Computed values

WC predicts that P_{C} in zirconium titanium carbide (ZrTiC2) in #166 (P doping level: 7.14%) has a N(E) within ~0.4 eV of EF of 0.190 states/eV per atom. BLYP gives HfTiSi3Ge in #8 a N(E) within ~0.4 eV of EF of 0.305 states/eV per atom. r2SCAN+rVV10 predicts that Hf2CSn MAX phase in P63/mmc has a N(E) within ~0.4 eV of EF of 0.324 states/eV per atom. DFT-LDA predicts that Va_{Ag}^{×} (next to 4 Ca and 8 Sn) in intermetallic CaHfAg2Sn4 in #123 (32-atom host supercell) has a N(E) within ~0.4 eV of EF of 0.449 states/eV per atom. GGA-PBE gives Ge_{Mn}^{×} in manganese iron germanide (MnFe2Ge) in #166 (32-atom host supercell) (remark: doubtful) a N(E) within ~0.4 eV of EF of 0.739 states/eV per atom, a spin polarization near EF of 13.55 %, a M_tot per cell of 5.054 μ_B and a largest single-site spin moment (m_max) of 2.623 μ_B. GGA-PBEsol predicts that tantalum molybdenum sulfide (Ta3MoS6) in #146 has a N(E) within ~0.4 eV of EF of 0.527 states/eV per atom. optB86b-vdW predicts that Va_{O}^{×} (site 4 of 4) in tungsten ruthenium oxide (WRu3O8) in #47 (24-atom host supercell) (remark: doubtful: the cells may differ in a second way, such as a distortion that only some of them made, so their differences needn't come from the stated change) has a N(E) within ~0.4 eV of EF of 0.790 states/eV per atom. r²SCAN gives Va_{Sb}^{×} (site 1 of 4) in In5AlN2Sb4 in #6 (24-atom host supercell) a N(E) within ~0.4 eV of EF of 0.225 states/eV per atom. GGA-PBEsol predicts that MoSi2-type Cr2Al has a N(E) within ~0.4 eV of EF of 0.804 states/eV per atom. TPSS gives a neutral Ir vacancy (site 1 of 2) in WIr3O8 in Immm (24-atom cell) a N(E) within ~0.4 eV of EF of 0.577 states/eV per atom. r2SCAN+rVV10 predicts that Cd_{Zn} in CsCl-type MnZn (1 out of 16) has a N(E) within ~0.4 eV of EF of 0.393 states/eV per atom, a M_tot per cell of 0.000 μ_B and a largest single-site spin moment (m_max) of 3.808 μ_B. GGA-PBE gives a neutral Al-on-Cu antisite in RhCuAl4 in I422 (24-atom cell) a N(E) within ~0.4 eV of EF of 0.426 states/eV per atom. r²SCAN gives WGeSi in #38 a N(E) within ~0.4 eV of EF of 0.157 states/eV per atom. rSCAN predicts that P substituting for Se in rock-salt YSe in Fm-3m (25% P) (remark: doubtful) has a N(E) within ~0.4 eV of EF of 0.411 states/eV per atom. LAK gives intermetallic Ta3Mn3Sn2 in #187 a N(E) within ~0.4 eV of EF of 0.804 states/eV per atom, a spin polarization near EF of -21.14 % and a largest single-site spin moment (m_max) of 3.418 μ_B. rev-vdW-DF2 predicts that Va_{Sr}^{×} in intermetallic SrGa2 in #191 (24-atom host supercell) has a N(E) within ~0.4 eV of EF of 0.529 states/eV per atom. r²SCAN gives P_{N} (next to 6 W) in Ta2W2CN3 in #156 (1 out of 12) a N(E) within ~0.4 eV of EF of 0.209 states/eV per atom. GGA-PBEsol gives Al_{Ge} in BaPbGe2O6 in #123 (Al doping level: 25%) a N(E) within ~0.4 eV of EF of 0.268 states/eV per atom. PBE+D3(BJ) gives Pb_{Sb} in a sheet of InSbTe3 (Pb doping level: 14.3%) (remark: doubtful: the average over energy may be far from the value at the Fermi level itself, and can even change the other way) a N(E) within ~0.4 eV of EF of 0.206 states/eV per atom. rev-vdW-DF2 gives Cd_{Zn} (next to 3 Au) in intermetallic Mg2AuAgZn2 in #187 (1 out of 12) a N(E) within ~0.4 eV of EF of 0.264 states/eV per atom. GGA-PBEsol gives Si_{Ga} (site 2 of 2) in GaB2As3 in #156 (Si doping level: 16.7%) a N(E) within ~0.4 eV of EF of 0.219 states/eV per atom. GGA-PBEsol predicts that Al_{Pb} in lead germanide (PbGe) in #216 (Al doping level: 25%) has a N(E) within ~0.4 eV of EF of 0.308 states/eV per atom. DFT-LDA predicts that La3Si3Sb in P-6m2 has a N(E) within ~0.4 eV of EF of 0.517 states/eV per atom. GGA-PBEsol gives Pt3In7 in Im-3m (remark: doubtful) a N(E) within ~0.4 eV of EF of 0.278 states/eV per atom. GGA-PBE gives Sn_{Cd} in hcp Cd in #194 (biaxial ε∥ = +2% on (0001), doping level 1/36) a N(E) within ~0.4 eV of EF of 0.374 states/eV per atom. GGA-PBEsol gives Va_{C}^{×} in titanium aluminum carbide (Ti3AlC) in #221 (35-atom host supercell) a N(E) within ~0.4 eV of EF of 0.755 states/eV per atom. GGA-PBEsol gives intermetallic Au3CuSn4 in #10 a N(E) within ~0.4 eV of EF of 0.347 states/eV per atom, a Hill shear modulus of 24.78 GPa, a Young's modulus (Voigt–Reuss–Hill average) of 68.07 GPa and a Poisson's ratio (Voigt–Reuss–Hill average) of 0.373. GGA-PBEsol gives Ag_{Fe} (next to 4 Fe, 4 Ni and 4 Pt) in intermetallic Fe5Co2Pt2Ni in #123 (Ag doping level: 10%) a N(E) within ~0.4 eV of EF of 0.872 states/eV per atom, a spin polarization near EF of -52.55 %, a M_tot per cell of 34.25 μ_B and a largest single-site spin moment (m_max) of 3.039 μ_B. GGA-PBEsol predicts that SiSn in #166 has a N(E) within ~0.4 eV of EF of 0.257 states/eV per atom. LAK predicts that Ta_{Nb} (site 2 of 3) in hafnium niobium aluminum carbide (HfNb3Al2C2) in #156 (1 out of 12) has a N(E) within ~0.4 eV of EF of 0.326 states/eV per atom. r²SCAN predicts that Mn_{Mo} in WC-type MoC (Mn doping level: 25%) has a N(E) within ~0.4 eV of EF of 0.283 states/eV per atom. GGA-PBEsol gives a neutral Co-on-Nb antisite in L12 NbCo3 in Pm-3m (32-atom cell) (remark: doubtful) a N(E) within ~0.4 eV of EF of 0.951 states/eV per atom, a spin polarization near EF of -44.45 % and a M_tot per cell of 18.69 μ_B.